Calculated properties

Calculations on BeI2 (100) (Ibam) with r2SCAN+rVV10 yield a surface energy of 0.1 J/m2.
With r2SCAN+rVV10, we obtain for BiSe3Te (113) (P21/m) a surface energy of 0.1 J/m2.
Calculations on Au6Ge3P12Si6Sn (40-41) (R3m) with r2SCAN (remark: may be polar) yield a surface energy of 0.9 J/m2.
Calculations on BeLiSb (0001) (R3m) with r2SCAN+rVV10 yield a surface energy of 0.7 J/m2.
Calculations on As4Cs2Sb3Tl (111) (P212121) with r2SCAN+rVV10 yield a surface energy of 0.3 J/m2.
Calculations on GePbTe2 (10-14) (R3m) with r2SCAN yield a surface energy of 0.2 J/m2.
With r2SCAN+rVV10, we obtain for Fe2Nb2SnTe (001) (P-4m2) (NM calculation) (remark: may be polar) a surface energy of 2.6 J/m2.
With PBEsol, we obtain for Ca5RhSm2 (001) (P21/m) a surface energy of 0.5 J/m2.
Calculations on AgScSe2 (10-17) (R3m) with r2SCAN yield a surface energy of 0.5 J/m2.
Calculations on AcInMg2 (311) (Fm-3m) with PBEsol yield a surface energy of 0.7 J/m2.
With PBEsol, we obtain for HMo4N3 (10-13) (P63/mmc) a surface energy of 2.6 J/m2.
Calculations on KPbSb (101) (Pnma) with r2SCAN yield a surface energy of 0.3 J/m2.
With r2SCAN, we obtain for the (10-10) surface of Si5C2N4 (P63cm) a surface energy of 2.9 J/m2.
With r2SCAN+rVV10, we obtain for the (201) surface of InGa3S4 (Pnma) a surface energy of 0.6 J/m2.
With r2SCAN+rVV10, we obtain for the (11-20) surface of NaAgIn2Se4 (R3m) a surface energy of 0.5 J/m2.
Calculations on Al2Ga3Mn2Ni8Si (0001) (R3m) with r2SCAN yield a surface energy of 1.8 J/m2.
With r2SCAN, we obtain for AlBeRhSe4 (110) (Imma) a surface energy of 0.6 J/m2.
With r2SCAN, we obtain for the (010) surface of ZnSnF4 (Pnna) a surface energy of 0.1 J/m2.
Calculations on the (101) surface of Na4Pd2O (I4/mmm) with r2SCAN yield a surface energy of 0.5 J/m2.
Calculations on the (122) surface of PdPt4S5 (P42/m) with r2SCAN (remark: may be polar) yield a surface energy of 1.1 J/m2.
Calculations on CoHSiSr (101) (P4/nmm) (NM calculation) with r2SCAN yield a surface energy of 1.1 J/m2.
With r2SCAN, we obtain for Be9Cu2SnTe12 (001) (P-42m) a surface energy of 0.4 J/m2.
With r2SCAN, we obtain for the (101) surface of RuPo2 (Pnnm) a surface energy of 0.6 J/m2.
Calculations on AsCdSbZn (010) (P212121) with r2SCAN yield a surface energy of 0.5 J/m2.